{"compound": "amorphous InGaZnO₄ quenched at 3 K/ps", "system": "O atom (neighbours Ga at 1.90 Å (which has 4 O), Zn at 1.99 Å (4 O), Zn at 2.19 Å (5 O), In at 2.25 Å (6 O)), defect-free, quenched sample 2, 1 eV broadening, energy scale calibrated to ZnO's measured peak", "method": "LAK with a full core hole on r2SCAN geometries", "remark": "such values missed their lab check; a learned potential made the glass", "E_onset (O K-edge, σ = 0.25 Mb) [eV]": 532.30, "centre of gravity of the oxygen K-edge X-ray absorption spectrum over 528–548 eV [eV]": 538.12, "O K-edge XAS peak position (1st of 2 peaks) [eV]": 534.0, "energy position of oxygen K-edge XANES peak 2 of 2 [eV]": 536.6}